Within PBEsol, the band of the umbrella of SiH3 bonded to Ge (one mode per cell) at the reacting site after the step SiH4(g) → SiH3* + H* (at neighbouring atoms of two dimers in one row (bare Si and bare Ge)) on clean Si(001)-2×1 (2.4 nm² cell) (remark: the product may have lower forms) is found to have a vibrational frequency in the harmonic approximation of 798 cm^-1.

The band of the Si-O stretch of OH bonded to Si (mixed with the antisymmetric Mo-O stretch of O bonded to Mo and Si; Si-O stretch of O bonded to Mo and Si; the lower in wavenumber of 2 such; one mode per cell) at the reacting site after the step O-H* + O-MoCl4* → (O)2MoCl3* + HCl (earlier: MoCl5 binds at O-H and loses Cl as HCl) on a-SiO2 with 4.1 surface OH sites per nm² (1.5 nm² per periodic cell) was studied in r2SCAN+rVV10 (remark: such values missed their lab check in r2SCAN+rVV10; one small patch, and a learned potential made the glass; the product may have lower forms), where its vibrational frequency in the harmonic approximation equals 936 cm^-1 and its harmonic frequency with H replaced by D equals 924 cm^-1.